1. tetragonal La₂Ni₄AuP₃ (space group P4̄m2): r²SCAN imaginary part of the interband dielectric function at 3 eV 11, imaginary part of the interband dielectric function at 5 eV 9.0
2. orthorhombic HoPdAl: r²SCAN E_form -0.94 eV/atom
3. KMgBO3 (space group P213): r²SCAN Mg quadrupolar coupling magnitude 0.419 MHz, Mg NQR frequency ν_NQR (highest line) 0.126 MHz, Vzz(B) 2.56 ×10²¹ V/m², boron electric field gradient (EFG) asymmetry parameter 0.00, B quadrupolar coupling magnitude 2.51 MHz, B NQR frequency ν_NQR (highest line) 1.26 MHz
4. monoclinic Ta₂O₅ (space group P2/m): r²SCAN me* 0.86 m_0